Simulation summary

CaCuLaTe3 (space group Cmcm), lithium at the copper position, sublattice concentration 1/6 by HSE06 hybrid DFT (remark: doubtful: it includes the strain energy of another functional's geometry) => ΔE_sub -1.2 eV
In2LaPd9 (space group P4/mmm), gallium at the indium position, sublattice concentration 1/4 by r²SCAN+D3(BJ)+SOC (remark: doubtful: it includes the strain energy of another functional's geometry) => ΔE_sub 0.2 eV
BiOS2Sb (space group Cmme), arsenic at the sulfur position (4-fold site), sublattice concentration 1/12 by DFT-LDA (remark: doubtful: it includes the strain energy of another functional's geometry) => ΔE_sub 1.2 eV
Ga3InP2Sb2 (space group P-4m2), boron at the gallium position (next to 4 Sb), sublattice concentration 1/12 by HSE06 hybrid DFT => ΔE_sub 1.6 eV
V3GaC2 (space group P63/mmc), Ge substituting for Ga, 1 in 8 by r²SCAN+SOC => ΔE_sub 0.3 eV
Na6P4W (space group P63mc), arsenic at the phosphorus position (7-fold site), sublattice concentration 1/16 by DFT (PBEsol) => ΔE_sub 0.1 eV
VTaO4 (space group I-4m2), Cd substituting for V, 1 in 5 by DFT (PBEsol) => ΔE_sub 2.4 eV
In3Pd2 (space group P-3m1), cobalt at the palladium position, sublattice concentration 1/12 by SevenNet-0 (machine-learned potential) => ΔE_sub 1.4 eV